We ran r²SCAN+rVV10 on C3H8N4O2S (P2_1/c, monoclinic) and found that its nearest neighbours (H–N) is 1.02 Å, its nearest neighbours (C–H) is 1.11 Å, its nearest neighbours (C–O) is 1.25 Å, its nearest neighbours (C–N) is 1.32 Å and its nearest neighbours (C–S) is 1.68 Å.
We ran DFT (r2SCAN) on CsK2IrO4 (I4/mmm, tetragonal) and found that its nearest neighbours (Ir–O) is 1.85 Å, its nearest neighbours (Cs–O) is 2.84 Å and its nearest neighbours (K–O) is 3.00 Å.
We ran r²SCAN+rVV10 on RbNpSeS (R3m, rhombohedral) and found that its nearest neighbours (Np–S) is 2.85 Å, its nearest neighbours (Np–Se) is 2.95 Å and its nearest neighbours (Rb–S) is 3.35 Å.
When Rb3CaPb2F9 (P-3m1, trigonal) is calculated with DFT (r2SCAN), the nearest neighbours (Ca–F) is 2.22 Å, the nearest neighbours (Pb–F) is 2.40 Å and the nearest neighbours (Rb–F) is 3.29 Å.
We ran DFT (r2SCAN) on Zr2CrIr2CuAl2 (P-4m2, tetragonal) and found that its nearest neighbours (Cu–Al) is 2.71 Å, its nearest neighbours (Ir–Al) is 2.71 Å, its nearest neighbours (Zr–Ir) is 2.72 Å and its nearest neighbours (Zr–Cr) is 2.76 Å.
We ran DFT (r2SCAN) on YSeF (P-6m2, hexagonal) and found that its nearest neighbours (Y–F) is 2.29 Å and its nearest neighbours (Y–Se) is 3.05 Å.
When KLi2AcBi2 (P-3m1, trigonal) is calculated with r²SCAN+rVV10, the nearest neighbours (Li–Bi) is 2.84 Å, the nearest neighbours (Ac–Bi) is 3.49 Å and the nearest neighbours (K–Li) is 3.55 Å.
We ran DFT (r2SCAN) on AgBiS2 (I41/amd) and found that its nearest neighbours (Ag–S) is 2.79 Å and its nearest neighbours (Bi–S) is 2.79 Å.
We ran r²SCAN+rVV10 on LaZnCl5 (C2/c) and found that its nearest neighbours (Zn–Cl) is 2.26 Å and its nearest neighbours (La–Cl) is 2.77 Å.
We ran r²SCAN+U on AgBiNiF6 (P-31c, trigonal) and found that its nearest neighbours (Ni–F) is 2.01 Å, its nearest neighbours (Bi–F) is 2.28 Å and its nearest neighbours (Ag–F) is 2.46 Å.
When CoGa4 (R-3m, rhombohedral) is calculated with DFT (r2SCAN), the nearest neighbours (Co–Ga) is 2.39 Å.
When Li2Ni(CO3)2 (P2_1/c, monoclinic) is calculated with r²SCAN+U, the nearest neighbours (C–O) is 1.28 Å, the nearest neighbours (Li–O) is 1.95 Å and the nearest neighbours (Ni–O) is 2.07 Å.
We ran DFT (r2SCAN) on TiCrRuGa (F-43m, cubic) and found that its nearest neighbours (Cr–Ga) is 2.64 Å, its nearest neighbours (Ru–Ga) is 2.64 Å and its nearest neighbours (Ti–Cr) is 2.64 Å.
When CaCu2AgAl2 (Cmmm, orthorhombic) is calculated with DFT (r2SCAN), the nearest neighbours (Cu–Al) is 2.49 Å, the nearest neighbours (Ag–Al) is 2.76 Å and the nearest neighbours (Ca–Al) is 3.08 Å.
We ran DFT (r2SCAN) on CaAg2Sn2 (C2/m, monoclinic) and found that its nearest neighbours (Ag–Sn) is 2.77 Å, its nearest neighbours (Sn–Sn) is 2.77 Å and its nearest neighbours (Ca–Sn) is 3.48 Å.
We ran r²SCAN+rVV10 on C15H10Br2O (P-1, triclinic) and found that its nearest neighbours (H–O) is 0.97 Å, its nearest neighbours (C–H) is 1.07 Å, its nearest neighbours (C–C) is 1.20 Å, its nearest neighbours (C–O) is 1.43 Å and its nearest neighbours (C–Br) is 1.90 Å.
When Ag2Bi2SeS3 (Imm2, orthorhombic) is calculated with DFT (r2SCAN), the nearest neighbours (Bi–S) is 2.75 Å, the nearest neighbours (Ag–S) is 2.78 Å and the nearest neighbours (Ag–Se) is 2.80 Å.
When Li4Ni5Co3O16 (Cm, monoclinic) is calculated with r²SCAN+U, the nearest neighbours (Li–O) is 1.74 Å, the nearest neighbours (Ni–O) is 1.85 Å and the nearest neighbours (Co–O) is 1.86 Å.
We ran DFT (r2SCAN) on K6IrF12 (R-3, rhombohedral) and found that its nearest neighbours (Ir–F) is 1.89 Å and its nearest neighbours (K–F) is 2.51 Å.
We ran r²SCAN+rVV10 on NaAgGa2Cl8 (P-3) and found that its nearest neighbours (Ga–Cl) is 2.18 Å, its nearest neighbours (Ag–Cl) is 2.71 Å and its nearest neighbours (Na–Cl) is 3.55 Å.
When Ag3BrF3 (C2/m) is calculated with DFT (r2SCAN), the nearest neighbours (Ag–F) is 2.17 Å and the nearest neighbours (Ag–Br) is 2.69 Å.
We ran r²SCAN+rVV10 on C16H8BrClF3NO (P-1, triclinic) and found that its nearest neighbours (C–H) is 1.08 Å, its nearest neighbours (C–N) is 1.31 Å, its nearest neighbours (C–F) is 1.34 Å, its nearest neighbours (C–O) is 1.35 Å, its nearest neighbours (C–C) is 1.37 Å and its nearest neighbours (C–Cl) is 1.74 Å.
When Cs4RbKAs2 (P-6m2) is calculated with r²SCAN+rVV10, the nearest neighbours (K–As) is 3.45 Å, the nearest neighbours (Rb–As) is 3.45 Å and the nearest neighbours (Cs–Cs) is 3.78 Å.
We ran r²SCAN+rVV10 on C11H14ClNOS (P2_1, monoclinic) and found that its nearest neighbours (C–H) is 1.08 Å, its nearest neighbours (C–N) is 1.28 Å, its nearest neighbours (C–C) is 1.38 Å, its nearest neighbours (O–S) is 1.48 Å and its nearest neighbours (C–Cl) is 1.73 Å.
When K2AgRuBr6 (R-3m, rhombohedral) is calculated with r²SCAN+rVV10, the nearest neighbours (Ru–Br) is 2.52 Å, the nearest neighbours (Ag–Br) is 2.76 Å and the nearest neighbours (K–Br) is 3.48 Å.
We ran DFT (r2SCAN) on AgBi3O4Cl2 (Amm2, orthorhombic) and found that its nearest neighbours (Bi–O) is 2.22 Å, its nearest neighbours (Ag–O) is 2.49 Å and its nearest neighbours (Ag–Cl) is 3.13 Å.
We ran r²SCAN+U on Ni2CrO2(BO3) (Pbam, orthorhombic) and found that its nearest neighbours (B–O) is 1.37 Å, its nearest neighbours (Cr–O) is 1.96 Å and its nearest neighbours (Ni–O) is 1.96 Å.
When HfNb2Al4 (I4/mmm) is calculated with DFT (r2SCAN), the nearest neighbours (Al–Al) is 2.62 Å, the nearest neighbours (Nb–Nb) is 2.71 Å and the nearest neighbours (Hf–Al) is 2.89 Å.
When Bi6MgO4(PO4)4 (P-1, triclinic) is calculated with DFT (r2SCAN), the nearest neighbours (P–O) is 1.53 Å, the nearest neighbours (Bi–O) is 2.09 Å and the nearest neighbours (Mg–O) is 2.11 Å.
When NaDyCu2F8 (I422) is calculated with DFT (r2SCAN), the nearest neighbours (Cu–F) is 1.89 Å, the nearest neighbours (Dy–F) is 2.27 Å and the nearest neighbours (Na–F) is 2.39 Å.
We ran r²SCAN+U on MnV3O8 (Cm, monoclinic) and found that its nearest neighbours (V–O) is 1.61 Å and its nearest neighbours (Mn–O) is 1.92 Å.
When SrPbSn2Br8 (P2/m, monoclinic) is calculated with r²SCAN+rVV10, the nearest neighbours (Sn–Br) is 2.96 Å, the nearest neighbours (Pb–Br) is 3.01 Å and the nearest neighbours (Sr–Br) is 3.03 Å.